| compound | symmetry | case | method | remark | surface formation energy [J/m2] | measured |
|---|---|---|---|---|---|---|
| tetragonal LaNiRuGe2 | I-4m2 | (100) surface plane, 8.1 Å slab | SevenNet-l3i5 (machine-learned potential) | doubtful: the cells may differ in a second way, such as a distortion that only some of them made, so their differences needn't come from the stated change | 1.09 | - |
| cubic Nb2MoCo | Fm-3m | (110) surface plane, 4.4 Å slab | hybrid DFT (HSE06) | doubtful: it includes the strain energy of another functional's geometry | 2.70 | - |
| hexagonal Mg3Ir2RhGa3 | P-62m | (10-10) surface plane, 12.6 Å slab | DFT (r2SCAN) | - | 1.66 | - |
| cubic Ca2PdAu | Fm-3m | (110) surface plane, 12.5 Å slab | BEEF-vdW | doubtful: it includes the strain energy of another functional's geometry | 0.68 | - |
| tetragonal Ta3W2Mo | P4/mmm | (110) surface plane, 6.8 Å slab | SCAN+rVV10 | doubtful: it includes the strain energy of another functional's geometry | 3.36 | - |
| triclinic Ag3Zn4Al4 | P-1 | (100) surface plane, 14.1 Å slab | hybrid DFT (HSE06) | doubtful: it includes the strain energy of another functional's geometry | 1.01 | - |
| Cd2SPo | I-42d | (110) surface, 8.9 Å film | DFT (PBEsol) | - | 0.28 | - |
| monoclinic MnCu2Zn6 | C2/m | (010) surface plane, 3.8 Å slab | DFT (r2SCAN) | not the ground state | 1.25 | - |
| monoclinic YScFe2CGe2 | Cm | (010) surface plane, 3.9 Å slab | hybrid DFT (HSE06) | doubtful: it includes the strain energy of another functional's geometry | 1.99 | - |
| tetragonal HfCo2B2 | I4/mmm | (100) surface plane, 3.4 Å slab | SevenNet-0 (machine-learned potential) | - | 2.48 | - |
| tetragonal NiAlNO | P4/nmm | (101) surface plane, 15.6 Å slab | DFT (r2SCAN) | - | 0.78 | - |
| rhombohedral LaFeO3 | R-3c | (11-20) surface plane, 10.9 Å slab | DFT (PBEsol) | - | 0.97 | - |
| Sc4ZrN4 | I4/m | (001) surface, 8.9 Å film | DFT (r2SCAN) | - | 1.36 | - |
| orthorhombic MgCd2S3 | Immm | (010) surface plane, 10.7 Å slab | rev-vdW-DF2 | doubtful: it includes the strain energy of another functional's geometry | 0.54 | - |
| hexagonal Ti4ZnGeC2 | P-6m2 | (11-20) surface plane, 7.6 Å slab | GAM | doubtful: it includes the strain energy of another functional's geometry | 2.32 | - |
| orthorhombic Ir5RhAl6 | Cmmm | (010) surface plane, 19.0 Å slab | BLYP | doubtful: it includes the strain energy of another functional's geometry | 1.08 | - |
| rhombohedral Mg2YPd4Al | R-3m | (10-10) surface plane, 6.5 Å slab | hybrid DFT (HSE06) | doubtful: it includes the strain energy of another functional's geometry | 1.25 | - |
| tetragonal LaRhSn3 | I4mm | (100) surface plane, 7.1 Å slab | HISS+SOC | doubtful: it includes the strain energy of another functional's geometry | 0.90 | - |
| Ag8In3 | C2/m | (110) surface, 3.7 Å film | HISS | doubtful: it includes the strain energy of another functional's geometry | 0.88 | - |
| cubic Fe | Fm-3m | (001) surface plane, 6.8 Å slab | DFT (PBEsol) | - | 3.03 | Fe (δ, Im-3m): mean surface energy = 1.91 J/m² (at melting point, in argon, zero creep) |
| monoclinic LiBeN | P2_1/c | (001) surface plane, 4.7 Å slab | DFT (PBEsol) | - | 2.58 | - |
| alpha-CaF2 | - | (311) surface plane, 9.8 Å slab | PET-OMat-S+D3(BJ) (machine-learned potential) | - | 1.11 | CaF2 (Fm-3m): surface energy = 0.45 J/m² (experimental) |
| tetragonal Cs2TeCl4Br2 | I4/mmm | (100) surface plane, 7.5 Å slab | DFT (PBEsol) | - | 0.08 | - |
| orthorhombic V3B3C | Cmcm | (001) surface plane, 5.9 Å slab | optB88-vdW | doubtful: it includes the strain energy of another functional's geometry | 3.67 | - |